Calculated properties

| Formula | System | Method | Remark | Spin-up resistance-area product [fΩ m²] | Specific resistance of the spin-down channel [fΩ m²] |
|---|---|---|---|---|---|
| Mn_Si substitutional defect at the (101) twin boundary of MnP-type NiSi | solute coverage 1.98 atoms/nm² | PBEsol + Landauer transport | the same calculation in r2SCAN missed its lab check on pure metals' clean boundaries; a lower structure may exist; what a magnetic solute adds depends strongly on the functional; may not be converged | 4.70 | 4.66 |
| Σ5 (001) twist bicrystal of bcc Mo with Mn at the interface | solute in place of Mo, solute density per area 1.01 nm⁻² | PBEsol + Landauer transport | the same calculation in r2SCAN missed its lab check on pure metals' clean boundaries; what a magnetic solute adds depends strongly on the functional; the functionals differ on the solute's moment; may not be converged | 2.17 | 2.15 |
| molybdenum at the Σ27 (115)[1$\bar{1}$0] symmetric tilt grain boundary in fcc Cu | solute in place of Cu, solute density per area 1.0 nm⁻² | PBEsol + Landauer transport | the same calculation in r2SCAN missed its lab check on pure metals' clean boundaries; may depend on the cell's size; what a magnetic solute adds depends strongly on the functional; the functionals differ on the solute's moment; may not be converged; the boundary changed form in its last relaxation; its magnetic state is unsure | 0.846 | 0.846 |
| Ni at the Σ5 (001) twist grain boundary in fcc Rh | substituting for Rh, 2.77 solute atoms per nm² | PBEsol + Landauer transport | the same calculation in r2SCAN missed its lab check on pure metals' clean boundaries; what a magnetic solute adds depends strongly on the functional; the functionals differ on the solute's moment; may not be converged; its magnetic state is unsure | 0.924 | 0.924 |